Simulation summary

formula, space group, system, functional, result
EuCoZn3, #221, at a pressure of 15 GPa, PBEsol+U+SOC, "density of states within about 0.2 eV of the Fermi level 0.492 states/eV per atom; largest spin moment on one atom 6.698 μB; largest orbital moment on one atom, in size 0.044 μB"
Mg3Al2O6, R3m, -, HSE06, calculated smallest direct gap 5.485 eV; hole mass (harmonic mean over directions) 2.694 m_e; shear modulus (Hill average) 59.74 GPa; Young's modulus (Hill average) 160.3 GPa; elastic constant C11 254.6 GPa; elastic constant C12 157.6 GPa